LiZnF3 in R3c, rhombohedral was studied in r²SCAN, where its stiffness matrix element C11 equals 135 GPa, its stiffness matrix element C12 equals 59.6 GPa, its stiffness matrix element C13 equals 54.4 GPa, its stiffness matrix element C33 equals 124 GPa, its stiffness matrix element C44 equals 39.0 GPa and its stiffness matrix element C14 equals 0.6 GPa. NaTa3O8 in Ibam, orthorhombic was studied in r²SCAN, where its stiffness matrix element C11 equals 369 GPa, its stiffness matrix element C12 equals 141 GPa, its stiffness matrix element C13 equals 91.1 GPa, its stiffness matrix element C22 equals 368 GPa, its stiffness matrix element C23 equals 214 GPa and its stiffness matrix element C33 equals 334 GPa. Within r²SCAN, MnNi4Ga in C2/m is found to have a largest local spin moment inside an integration sphere of 3.49 μB. Within r²SCAN, Sc3Ru2Pt in P4/mmm, tetragonal is found to have a calculated E_g of 0.0 eV. Li4PdIrO6 in C2 was studied in r2SCAN shifted to the HSE06 gap, where its refractive index at 589 nm in a direction 29° from the a axis equals 2.05, its 589 nm index of refraction with vibration direction nearly normal to (001) equals 2.26 and its index of refraction at 29° to the b-axis for a wavelength of 589 nm equals 2.84. KLiS in P63/mmc, hexagonal was studied in r²SCAN, where its atomic volume equals 23 A^3/atom. Within r²SCAN, Sc8Fe2Al in C2/m is found to have a largest local spin moment inside an integration sphere of 1.92 μB. Within r2SCAN+rVV10, ordered GaSe0.75S0.25 in P63mc, hexagonal is found to have an electron mass m* in the basal (ab) plane of 0.39 m_e and a m_e*[001] of 0.51 m_e. Within r²SCAN, La2Pt4Zn5 in Fmmm is found to have an average Bader charge of La of 1.63 e, an average Bader charge of Pt of -1.13 e and an average Bader charge of Zn of 0.25 e. CoNi3 in I4/mmm, tetragonal was studied in r²SCAN, where its ħω_p equals 6.64 eV, its root-mean-square Fermi velocity equals 4.41 ×10⁵ m/s, its ρ·λ equals 6.71 ×10⁻¹⁶ Ω m², its lowest plasma frequency ω_p equals 6.25 eV, its Drude plasma energy (maximum over directions) equals 6.82 eV and its best-axis ρλ equals 5.90 ×10⁻¹⁶ Ω m². Within HSE, Na3CeZr2Te6 in C2/m, monoclinic is found to have a calculated E_g of 0.0 eV. Rb2KCdH5 in I4/mcm was studied in r²SCAN, where its atomic volume equals 21 A^3/atom.